Simulation summary

Ga2Si2O7 [P2_1/c] by DFT (r2SCAN) => compression modulus 130 GPa
I-42d SiO2(101) with a Cmcm SrSn(010) overlayer by r²SCAN+rVV10 => closest atomic contact across the interface 2.34 Å
P6/mmm NbAu2(11-20) on Pnnm FeP2(101) by r²SCAN+rVV10 => closest atomic contact across the interface 2.39 Å, interface dipole 0.223 eV
P4/mmm MnAl(101) with an Im-3m Li(110) overlayer, lattice match 3 by r²SCAN+rVV10 => interfacial work of separation 1.84 J m⁻², closest atomic contact across the interface 2.57 Å, contact potential -1.40 eV